Simulation summary

Cd3HgSTe3 (space group Pm, No. 6)
functional: PET-OMat-S (machine-learned potential)
bulk modulus: 37 GPa

Ga2In3As3Sb2 (space group Imm2)
functional: PBEsol
bulk modulus: 53 GPa

Y2VCu3 (space group R-3m)
functional: PET-OMat-S (machine-learned potential)
bulk modulus: 76 GPa

YGa4AlAs6 (space group P3m1)
functional: MACE-MPA-0 (machine-learned potential)
bulk modulus: 61 GPa